First-principles data

compound; symmetry; system; theory; remark; result
cubic yttrium sesquioxide; -; germanium at the yttrium position paired with germanium at the yttrium position, charge +1, spin 1/2, on the Y site with 6 O at a mean 2.28 Å and the Y site with 6 O at a mean 2.28 Å, about C1 symmetry, nucleus: Ge with 3 O at 1.82 to 1.89 Å, part of the defect and with the most spin; r2SCAN on HSE06 geometries; "this charge is never the stable one; the isotropic part lacks core polarization"; "isotropic ⁷³Ge hyperfine constant -773 MHz; ⁷³Ge axial hyperfine parameter b (defined by A∥ = a + 2b) -16.3 MHz"
amorphous mixed oxide of indium, gallium and zinc in the atomic proportions 2:1:3; -; "Zn atom (bonded to 3 O; 3.81 Å from the defect) at interstitial H (charge +1; as a hydroxyl; nearest metals Zn at 2.4 Å, Zn at 2.4 Å, In at 2.5 Å, In at 2.6 Å and In at 2.7 Å)"; r2SCAN; "such values missed their lab check; a learned potential made the glass"; "zinc-67 quadrupolar coupling C_Q 45.4 MHz; EFG asymmetry parameter η 0.88"
amorphous mixed oxide of indium, gallium and zinc in the atomic proportions 1:3:2; -; "O atom (bonded to 1 In and 2 Ga; 2.73 Å from the defect) at interstitial H (charge -1; as H on metal; nearest metals Zn at 1.8 Å, In at 2.0 Å, Zn at 2.6 Å, Ga at 2.8 Å and Ga at 2.9 Å)"; HSE06 on r2SCAN geometries; "such values missed their lab check; a learned potential made the glass; usually not the lowest form at this charge"; ¹⁷O quadrupolar coupling constant C_Q 3.13 MHz
SiO2(101) (α-cristobalite, single SiOH: 4.9 nm⁻²); -; "O atom (in C8H19HfN2O2; bonded to C and Hf; one of 2 alike) of the adsorbed product of the step O-Hf(NEtMe)3* + AcOH → O-Hf(NEtMe)2(OAc)* + HNEtMe (earlier: Hf(NEtMe)4 binds at O-H and loses NEtMe as HNEtMe), coverage 0.61 per nm²"; r2SCAN ΔSCF on r2SCAN+rVV10 geometries; "not checked against measurements; the product may have lower forms"; "O 1s XPS chemical shift referenced to the O atom bonded to C in the free AcOH molecule -0.54 eV; initial-state component of the O 1s binding energy shift with respect to O bound to C in gaseous AcOH 0.81 eV; screening contribution to the O 1s binding energy shift with respect to O bound to C in gaseous AcOH -1.35 eV"
gaseous Si(CF3)Cl3; -; name: trichloro(trifluoromethyl)silane; G0W0@ωB97X-D3(BJ)//ωB97X-D3(BJ); -; "ionisation energy of occupied level 1, counted from the highest, degenerate levels grouped 12.4 eV; ionisation energy of occupied level 2, counted from the highest, degenerate levels grouped 12.5 eV; ionisation energy of occupied level 3, counted from the highest, degenerate levels grouped 12.9 eV; ionisation energy of occupied level 4, counted from the highest, degenerate levels grouped 13.5 eV; ionisation energy of occupied level 5, counted from the highest, degenerate levels grouped 14.5 eV; ionisation energy of occupied level 6, counted from the highest, degenerate levels grouped 15.4 eV"
BN (boron nitride); F-43m, No. 216; vanadium at the boron position, charge +1, spin 1/2, about D2d symmetry, nucleus: N with 3 B at 1.55 to 1.57 Å and 1 V at 1.79 Å, 1.79 Å from the atom with the most spin, mean of 4 alike; DD-PBE0 on HSE06 geometries; -; "isotropic part of the nitrogen-14 hyperfine tensor -4.17 MHz; axial part b of the ¹⁴N hyperfine interaction (A∥ = a_iso + 2b) 1.02 MHz; CQ(¹⁴N) -1.28 MHz; atomic spin population (Voronoi partitioning) 0.000 electrons"
gaseous SbH2(tBu); -; name: (tert-butyl)dihydridoantimony; G0W0@ωB97X-D3(BJ)//ωB97X-D3(BJ); -; ionisation energy of occupied level 1, counted from the highest, degenerate levels grouped 8.9 eV
hydroxylated anatase TiO2(001) surface (4.7 terminal OH/nm²); -; Si atom (bonded to H and 3 Cl, and to O of the surface) of intact adsorbed SiHCl3, coverage 0.78 per nm²; r2SCAN on r2SCAN+rVV10 geometries; the real surface's full reconstruction is left out; "ground-state QTAIM charge of Si 2.87 e; Si Bader charge (core-hole state, incl. hole charge) 2.37 e; adsorbate Bader electron gain in the core-hole state (overstates charge transfer) 0.32"
wurtzite AlN; P63mc; B on Al's site next to Si on Al's site, charge 0, spin 1/2, about C1 symmetry; r2SCAN on HSE06 geometries; -; "sum of Al atomic spin populations 0.27 electrons; sum of B atomic spin populations 0.48 electrons; sum of N atomic spin populations 0.25 electrons; sum of Si atomic spin populations 0.00 electrons"
rutile SnO2 (110), bare to start, with adsorbed H at 9.3 per nm²; -; removal of one surface atom as H2O(g), 1.29 nm² cell; HSE06//r2SCAN+rVV10; "not checked against measurements; a rebuilt layer, which a real surface needn't reach; an upper bound; sensitive to the slab's thickness"; energy cost of removal at the easiest site found, with any ligands abstracted from the surface 0.55 eV
gaseous Zr(NMe2)3(OSiH3); -; name: tris(dimethylamido)(siloxo)zirconium; B2GP-PLYP-D3(BJ)//ωB97X-D3(BJ); not checked against measurements; "vertical IE 7.92 eV; adiabatic ionization energy 7.02 eV"
non-crystalline In-Zn oxide of metal composition In:Zn = 1:1; -; O atom (bonded to 2 In and 1 Zn at 1.87 to 2.28 Å), defect-free, quenched sample 6; LAK on r2SCAN geometries; "such values missed their lab check; a learned potential made the glass"; ¹⁷O quadrupolar coupling constant C_Q 3.99 MHz